Simulation summary

Task: estimate the HISS result for PtN2 (Pa-3) (-1.6% (001) biaxial strain).
Answer: effective mass of electrons 0.61 m_0

Q: What does LAK give for Sn2PbSrO6 (I-42m)?
A: The effective mass of electrons is 0.38 m_0.

Task: estimate the PBEsol result for GaAlYN3 (Imm2) (at the lattice parameters of YScGaN3).
Answer: effective mass of electrons 0.14 m_0

Task: estimate the r²SCAN result for C5FeSe5 (C2/c).
Answer: effective mass of electrons 3.17 m_0

Q: What does r²SCAN give for Zn3HgMgSe5 (Imm2)?
A: The effective mass of electrons is 0.12 m_0.

Q: What does r²SCAN+D3(BJ) give for B2S2O9 (C2) (pressurized to 1.5 GPa)?
A: The effective mass of electrons is 0.64 m_0.

Q: What does PBEsol give for Zn4Pb3CdSe8 (P3m1) (at the lattice parameters of CdHg3Zn4Se8)?
A: The effective mass of electrons is 0.48 m_0.

Q: What does r²SCAN+D4 give for Li4CdN2 (C2/m) (+2.4% biaxial strain in the (0001) plane, other dimensions held) (remark: doubtful)?
A: The effective mass of electrons is 0.62 m_0.